Simulation summary

Crystal, System, Functional, Remark, Transition-state Ru–C bond length for the bond being broken [Å], Magnitude of the TS imaginary frequency with the slab atoms held fixed [cm⁻¹], net Bader charge on the adsorbate in the activated complex [e], E_ZPE(TS) − E_ZPE(IS) [eV]
reaction Ru(PhEt)(chd)* → Ru(PhEt)* + chd* on Ru(10-15) precovered with 1.2 PhEt per nm², "1.69 nm² cell, PhEt: ethylbenzene, chd: 1,3-cyclohexadiene", rev-vdW-DF2, "close to its periodic image, so may depend on the cell's size", 2.40, 51, -0.92, 0.01